## cubic diamond (C), nitrogen–carbon defect pair (N(C)–C(i)), minimum-energy configuration at every charge state
HSE06 results
(0/-1) charge transition level above the VBM at -1.5% hydrostatic volume change: 4.024 eV
(0/-1) charge transition level above the VBM at +1.5% hydrostatic volume change: 4.009 eV
defect level (0/-1) above Ev with -2% biaxial strain in the (001) plane, in the energetically preferred orientation: 3.777 eV
defect level (0/-1) above Ev with +2% biaxial strain in the (001) plane, in the energetically preferred orientation: 3.702 eV
(0/-1) charge transition level above the VBM at -1% strain under uniaxial stress along [110], most favorable defect orientation: 3.927 eV
(0/-1) charge transition level above the VBM at +1% strain under uniaxial stress along [110], most favorable defect orientation: 3.936 eV

## m-HfO2, interstitial gold (Au(i)), minimum-energy configuration at every charge state
HSE06 results
remark: not checked against measurements
(+3/+1) charge transition level above the VBM at -1.5% hydrostatic volume change: 2.113 eV
(+3/+1) charge transition level above the VBM at +1.5% hydrostatic volume change: 2.167 eV
(+3/+1) charge transition level above the VBM at -2% biaxial strain in the (001) plane: 2.122 eV
(+3/+1) charge transition level above the VBM at +2% biaxial strain in the (001) plane: 2.182 eV
(+3/+1) charge transition level above the VBM at -1% strain under uniaxial stress along [100]: 2.119 eV
(+3/+1) charge transition level above the VBM at +1% strain under uniaxial stress along [100]: 2.148 eV

## wurtzite GaN, tantalum dopant on a gallium site (Ta(Ga)), minimum-energy configuration at every charge state
HSE06 results
remark: not checked against measurements
(+2/+1) charge transition level above the VBM at -1.5% hydrostatic volume change: 2.935 eV
(+2/+1) charge transition level above the VBM at +1.5% hydrostatic volume change: 2.956 eV
(+2/+1) charge transition level above the VBM at -2% biaxial strain in the (001) plane: 2.883 eV
(+2/+1) charge transition level above the VBM at +2% biaxial strain in the (001) plane: 2.866 eV
(+2/+1) charge transition level above the VBM at -1% strain under uniaxial stress along [100], most favorable defect orientation: 2.882 eV
(+2/+1) charge transition level above the VBM at +1% strain under uniaxial stress along [100], most favorable defect orientation: 2.900 eV

## 4H-SiC (#186), oxygen–phosphorus defect pair (O(C)–P(Si)), minimum-energy configuration at every charge state
HSE06 results
remark: the pair may not be bound; not checked against measurements
(+3/+2) charge transition level above the VBM at -1.5% hydrostatic volume change: 0.236 eV
(+3/+2) charge transition level above the VBM at +1.5% hydrostatic volume change: 0.191 eV
(+3/+2) charge transition level above the VBM at -2% biaxial strain in the (001) plane: 0.231 eV
(+3/+2) charge transition level above the VBM at +2% biaxial strain in the (001) plane: 0.053 eV
(+3/+2) charge transition level above the VBM at -1% strain under uniaxial stress along [100], most favorable defect orientation: 0.131 eV
(+3/+2) charge transition level above the VBM at +1% strain under uniaxial stress along [100], most favorable defect orientation: 0.146 eV

## w-AlN, strontium dopant on an aluminum site (Sr(Al)), minimum-energy configuration at every charge state
HSE06 results
remark: not checked against measurements
(0/-1) charge transition level above the VBM at -1.5% hydrostatic volume change: 1.312 eV
(0/-1) charge transition level above the VBM at +1.5% hydrostatic volume change: 1.284 eV
(0/-1) charge transition level above the VBM at -2% biaxial strain in the (001) plane: 1.514 eV
(0/-1) charge transition level above the VBM at +2% biaxial strain in the (001) plane: 1.061 eV
(0/-1) charge transition level above the VBM at -1% strain under uniaxial stress along [100], most favorable defect orientation: 1.355 eV
(0/-1) charge transition level above the VBM at +1% strain under uniaxial stress along [100], most favorable defect orientation: 1.262 eV

## monoclinic Ga2O3, carbon–titanium defect pair (C(O)–Ti(Ga)), minimum-energy configuration at every charge state
HSE06 results
remark: the pair may not be bound; its two charges lie on unlike sites or axes; not checked against measurements
(+3/+1) charge transition level above the VBM at -1.5% hydrostatic volume change: 1.964 eV
(+3/+1) charge transition level above the VBM at +1.5% hydrostatic volume change: 2.019 eV
(+3/+1) charge transition level above the VBM at -2% biaxial strain in the (001) plane: 2.181 eV
(+3/+1) charge transition level above the VBM at +2% biaxial strain in the (001) plane: 1.734 eV
(+3/+1) charge transition level above the VBM at -1% strain under uniaxial stress along [100]: 2.069 eV
(+3/+1) charge transition level above the VBM at +1% strain under uniaxial stress along [100]: 1.909 eV

## α-quartz SiO2 (P3221), Bi on Si's site, in its lowest form at each charge
HSE06 results
remark: a doubtful state; the supercell may bias an open shell's anisotropy; not checked against measurements
(0/-1) charge transition level above the VBM at -1.5% hydrostatic volume change: 3.263 eV
(0/-1) charge transition level above the VBM at +1.5% hydrostatic volume change: 3.186 eV
(0/-1) charge transition level above the VBM at -2% biaxial strain in the (001) plane: 3.398 eV
(0/-1) charge transition level above the VBM at -1% strain under uniaxial stress along [100], most favorable defect orientation: 3.255 eV
(0/-1) charge transition level above the VBM at +1% strain under uniaxial stress along [100], most favorable defect orientation: 3.180 eV

## ZnGaInO4 (#10), vacant indium site (Va(In)), cation-ordered cell, minimum-energy defect configuration for every charge state
HSE06 results
remark: a doubtful state; the supercell may bias an open shell's anisotropy; not checked against measurements
(0/-2) charge transition level above the VBM at -1.5% hydrostatic volume change: 1.381 eV
(0/-2) charge transition level above the VBM at +1.5% hydrostatic volume change: 1.474 eV
(0/-2) charge transition level above the VBM at +2% biaxial strain in the (001) plane: 1.334 eV
(0/-2) charge transition level above the VBM at -1% strain under uniaxial stress along [100]: 1.432 eV
(0/-2) charge transition level above the VBM at +1% strain under uniaxial stress along [100]: 1.414 eV

## diamond cubic Si, substitutional nickel dopant (Ni(Si)), minimum-energy configuration at every charge state
HSE06 results
remark: the spin is unsure
(-1/-2) charge transition level above the VBM at -1.5% hydrostatic volume change: 1.052 eV
(-1/-2) charge transition level above the VBM at +1.5% hydrostatic volume change: 1.007 eV
(-1/-2) charge transition level above the VBM at -1% strain under uniaxial stress along [110], most favorable defect orientation: 0.992 eV
(-1/-2) charge transition level above the VBM at +1% strain under uniaxial stress along [110], most favorable defect orientation: 1.019 eV

## β-Si3N4 (#176), interstitial platinum (Pt(i)), minimum-energy configuration at every charge state
HSE06 results
remark: the supercell may bias an open shell's anisotropy; not checked against measurements
(+1/0) charge transition level above the VBM at -1.5% hydrostatic volume change: 1.846 eV
(+1/0) charge transition level above the VBM at +1.5% hydrostatic volume change: 1.852 eV
(+1/0) charge transition level above the VBM at -2% biaxial strain in the (001) plane: 1.738 eV
(+1/0) charge transition level above the VBM at +2% biaxial strain in the (001) plane: 1.949 eV
(+1/0) charge transition level above the VBM at -1% strain under uniaxial stress along [100], most favorable defect orientation: 1.914 eV
(+1/0) charge transition level above the VBM at +1% strain under uniaxial stress along [100], most favorable defect orientation: 1.934 eV

## ordered Hf0.5Zr0.5O2 (#7), carbon–hydrogen defect pair (C(O)–H(i)), ordered alloy, lowest-energy configuration for each charge state
HSE06 results
remark: its two charges lie on unlike sites or axes; not checked against measurements
(+1/-1) charge transition level above the VBM at -1.5% hydrostatic volume change: 2.951 eV
(+1/-1) charge transition level above the VBM at +1.5% hydrostatic volume change: 2.937 eV
(+1/-1) charge transition level above the VBM at -2% biaxial strain in the (001) plane: 2.951 eV
(+1/-1) charge transition level above the VBM at +2% biaxial strain in the (001) plane: 2.947 eV
(+1/-1) charge transition level above the VBM at -1% strain under uniaxial stress along [100]: 2.954 eV
(+1/-1) charge transition level above the VBM at +1% strain under uniaxial stress along [100]: 2.928 eV

## sapphire (Al2O3), zinc dopant on an aluminum site (Zn(Al)), minimum-energy configuration at every charge state
HSE06 results
remark: the supercell may bias an open shell's anisotropy; not checked against measurements
(+1/0) charge transition level above the VBM at -1.5% hydrostatic volume change: 0.564 eV
(+1/0) charge transition level above the VBM at -2% biaxial strain in the (001) plane: 0.521 eV
(+1/0) charge transition level above the VBM at -1% strain under uniaxial stress along [100], most favorable defect orientation: 0.535 eV

## monoclinic ZrO2, rhodium dopant on a zirconium site (Rh(Zr)), minimum-energy configuration at every charge state
HSE06 results
remark: not checked against measurements
(-1/-3) charge transition level above the VBM at -1.5% hydrostatic volume change: 4.125 eV
(-1/-3) charge transition level above the VBM at +1.5% hydrostatic volume change: 3.983 eV
(-1/-3) charge transition level above the VBM at -2% biaxial strain in the (001) plane: 4.439 eV
(-1/-3) charge transition level above the VBM at +2% biaxial strain in the (001) plane: 3.754 eV
(-1/-3) charge transition level above the VBM at -1% strain under uniaxial stress along [100]: 4.099 eV
(-1/-3) charge transition level above the VBM at +1% strain under uniaxial stress along [100]: 4.001 eV